Simulation summary

Calculations on the point defect V_O^{0} in GdBi2AuO6 in P2/m with r2SCAN yield a ΔM_tot per vacancy of 0.00 μB.

Calculations on interstitial H in Cu2Al3 in P-3m1 with r2SCAN yield a H–host binding energy for a single guest atom of -0.91 eV, an effective volume of one added hydrogen atom of 3.7 Å³ and a net cell magnetic moment change ΔM for one added H atom of 0.00 μB.

Calculations on ZrNi2 in Fd-3m with r2SCAN yield a magnetic moment of 0.00 Bohr magnetons per atom.

With r2SCAN+rVV10, we obtain for a Mg3Ga2S6(11-20) slab in R3 an electron affinity E_ea calculated with a semilocal XC functional of 3.79 eV and a semi-local DFT ionization potential (IP) of 6.36 eV.